Simulation summary

Within DFT (r2SCAN), substitutional S on the W site at the maximum of the generalized stacking fault energy (GSFE) curve for 1/2[11-1] slip on the (112) plane in W (space group Im-3m, #229) (remark: not checked against measurements; a lower structure may be missing) is found to have a segregation energy at the site closest to the fault plane (negative = bound) of -2.014 eV. Within DFT (r2SCAN), silicon on a tantalum site at a coherent twin boundary (CTB) on (112) in Ta (space group Im-3m, #229) (with an in-plane translation away from the ideal structure) (remark: not checked against measurements) is found to have a segregation energy at the site closest to the fault plane (negative = bound) of -0.177 eV. Interstitial Na at the (4,1) stacking fault on the (0001) plane of SiC (space group P63mc, #186) (4H, Zhdanov sequence towards the Si face, q = +1) was studied in PBEsol on rescaled r2SCAN geometries (VASP) (remark: not checked against measurements; uncertain by about 0.005 eV from the potential step across the fault), where its ΔE_seg (most stable site in or adjacent to the polar fault vs. the side where the guest is lower in energy, < 0 if bound) equals 0.114 eV. Within rev-vdW-DF2, Ni in place of one Si atom 3.1 Å below the Ni-terminated δ-Ni2Si(100) surface (b < a < c setting) (remark: this method missed its lab check on pure metals) is found to have a segregation energy E_seg with respect to the same type of site at a depth of 3.5 Å (negative if this site is favoured) of 0.28 eV. Within r2SCAN (VASP), Se substituting for Si at the I3-type (T2) stacking fault on the (0001) plane of Si (space group P63/mmc, #194) (q = 0) (remark: not checked against measurements) is found to have a segregation energy at the site closest to the fault plane (negative = bound) of 0.108 eV, a minimum segregation energy among sites near the fault, negative if attractive of -0.012 eV and a change in fault energy per 1% of sites, estimated for a dilute random solid solution of 6.3 mJ/m². Tellurium on a ruthenium site at a coherent twin boundary (CTB) on (10-12) in Ru (space group P63/mmc, #194) was studied in PBEsol on r2SCAN geometries (remark: not checked against measurements; the reference site may not be converged), where its segregation energy E_seg at the fault-plane site with the smaller atomic volume, negative if segregation is favourable equals -0.494 eV. Within RPBE on rescaled r2SCAN geometries (VASP), Mo_Al at the ISF on the (111) plane in Al (space group Fm-3m, #225) (remark: not checked against measurements; the reference site may not be converged) is found to have a segregation energy at the site closest to the fault plane (negative = bound) of 0.029 eV and a minimum segregation energy among sites near the fault, negative if attractive of -0.071 eV. Within DFT (r2SCAN), Pd on Al's site at the antiphase boundary on (110) in RhAl (space group Pm-3m) (with a shift of 1/2[1-11], after sliding sideways from the ideal structure) (remark: not checked against measurements; the reference site may not be converged) is found to have a segregation energy at the site closest to the fault plane (negative = bound) of 0.143 eV. Within r2SCAN+rVV10 on rescaled rev-vdW-DF2 geometries, Mo in place of one Si atom in the top plane of the Si-terminated MnP-type RhSi(011) surface (b < a < c setting) (remark: the same calculation in rev-vdW-DF2 missed its lab check on pure metals; magnetic, but relaxed without spin; reference state: a whole plane shifted sideways, so it may depend on the slab's size) is found to have a segregation energy E_seg with respect to the same type of site at a depth of 4.2 Å (negative if this site is favoured) of -0.05 eV. Within DFT (r2SCAN), Ta_Ni at the (112) APB in NiAl (space group Pm-3m, #221) (1/2[11-1] translation across the fault plane) (remark: not checked against measurements; may be too low, as whole planes slid) is found to have a segregation energy at the site closest to the fault plane (negative = bound) of -1.388 eV. Manganese on a molybdenum site at a coherent twin boundary (CTB) on (112) in Mo (space group Im-3m, #229) was studied in DFT (r2SCAN) (remark: not checked against measurements), where its segregation energy at the site closest to the fault plane (negative = bound) equals -0.087 eV and its minimum segregation energy among sites near the fault, negative if attractive equals -0.136 eV. Interstitial carbon at an intrinsic stacking fault on the (111) plane of Ir (space group Fm-3m, #225) was studied in RPBE on r2SCAN geometries (remark: not checked against measurements), where its segregation energy at the lowest-energy site in the fault (negative = bound) equals 0.143 eV and its minimum segregation energy among sites near the fault, negative if attractive equals 0.014 eV.